crystal & space group & case & method & remark & electron affinity [eV] \\
\hline
cubic elpasolite Cl6Cs2InK & - & (110) face, d_slab = 7.7 Å & HSEsol+SOC & - & 2.55 \\
HfTiS2Se2 & Pm & sheet, 2 layers & PBEsol & - & 5.51 \\
Au3O6Tl & C2/m & sheet, 1L & HISS & - & 4.01 \\
As2CoRh & P2_1/m & (010) face, d_slab = 3.5 Å & HSEsol & doubtful & 5.12 \\
Bi2BrIO2 & - & sheet & r2SCAN & doubtful & 4.88 \\
Pb2SeSn2Te3 & R-3m & (10-10) face, d_slab = 5.1 Å & r2SCAN & - & 4.07 \\
YTaN2O & Pmc21 & (010) surface, 10.9 Å film & r2SCAN+rVV10 & - & 2.85 \\
PtSeTe & P-3m1 & sheet, 1L & vdW-DF-C09 & - & 4.98 \\
BiCuSnTe3 & P2_1/m & (110) face, d_slab = 7.7 Å & HSE06 & - & 3.83 \\
BeS3Te2Zn4 & R3m & (11-20) face, d_slab = 3.9 Å & PBEsol & - & 2.97 \\
Hg2Zn3Te5 & R3m & (11-20) surface, 6.6 Å film & PBEsol & - & 3.84 \\
Sr4SbTe2Cl & I4/mmm & (100) surface, 6.5 Å film & r2SCAN & - & 2.22 \\
BaI2O6 & C2/c & (110) face, d_slab = 12.3 Å & PBEsol & - & 2.81 \\
I2RbTl & R-3m & (10-10) face, d_slab = 8.7 Å & PBEsol & - & 2.67 \\
La2ScInO6 & P21/c & (010) surface, 5.7 Å film & HSE06 & - & 1.59 \\
AlCl6In & C2 & sheet, number of layers: 2 & HISS & - & 3.42 \\